LaCrCl2F4 [I4/mmm], +2% biaxial strain in the (001) plane; hybrid DFT (HSE06); magnetization M: 0.4 Bohr magnetons per atom